DFT results

- Hg2AsI2 in P-1: HSE06+D3(BJ) volume 31.9 Å³ per atom
- TaNi2B4 in Immm: HSE06 formation energy -0.46 eV per atom